With TPSS, we obtain for the (100) face of AuKSe in Cmcm (slab thickness = 9.7 Å) (remark: doubtful: it includes the strain energy of another functional's geometry) a surface energy of 0.15 J/m2.

With HISS, we obtain for the (100) face of Hg4MgSeTe4 in Imm2 (slab thickness = 9.1 Å) an ionization potential of 5.69 eV.

With DFT (PBEsol), we obtain for a V(In)^× center (site 4 of 4) in In7As5Sb2 in I-4m2 (28 atoms per supercell, pure elements as reference) a formation energy of 3.35 eV.

With hybrid DFT (HSE06), we obtain for a V(Se)^× center in Ag5Se in P-62m (calculated in a cell of 36 atoms) a density of states within about 0.4 eV of the Fermi level of 0.161 states/eV per atom.

Calculations on Ag substituting for Mg in MgLaSn in P63/mmc (1 in 12) with DFT (LDA) (remark: doubtful: it includes the strain energy of another functional's geometry) yield a substitution energy of 0.02 eV.

Calculations on Sr2NaKBr6 in R3 with DFT (LDA) yield an electron effective mass of 0.33 m_e.

With SOGGA, we obtain for the (101) face of Al3CuRu2 in P4/mmm (slab thickness = 11.4 Å) a work function of 3.93 eV.

Calculations on the (110) face of AuNbZr2 in P4/mmm (slab thickness = 4.8 Å) with r2SCAN+SOC yield a surface energy of 1.67 J/m2.